DFT results

[DFT-r2SCAN] SiO₂ on Si₀.₇₅Ge₀.₂₅(001) pseudomorphic to Si, Si dangling bond (backed by two Si and one Ge, a model of the Pb1 centre) with Sb in place of the Si near the interface, d_int = 1.0 Å (in Si₀.₇₅Ge₀.₂₅, from interface #1) (remark: one site in one model; shallow levels aren't counted): thermodynamically stable charge state for all Fermi levels in the Si₀.₇₅Ge₀.₂₅ gap = 0.00 e
[TASK] Ge on Si's site near the interface of pseudomorphic Si0.75Ge0.25 on Si(001), 2.0 Å into the Si from interface 1, at a site bonded to 4 Si (remark: one site in one model; shallow levels aren't counted): thermodynamically stable charge state for all Fermi levels in the Si₀.₇₅Ge₀.₂₅ gap = 0.00 e